First-principles data

SnLu2Se (R-3m, #166); DFT-LDA; enthalpy of formation -1.15 eV atom⁻¹
Ca2Sn3O8 (C2/m), +1% uniaxial strain along [010]; r2SCAN meta-GGA; cell parameter a 11.35 Å; cell length b 6.413 Å; c-axis lattice parameter 5.314 Å; density 5.182 g/cm^3; mean NN distance 2.098 Å; minimum distance from Sn to its nearest neighbors 2.044 Å